Computed values

In the lab, AlTi2N (P63/mmc) shows a bulk modulus of 169 GPa (MAX phase). With r2SCAN, we obtain for MAX-phase AlTi$_2$N a bulk modulus K of 168 GPa.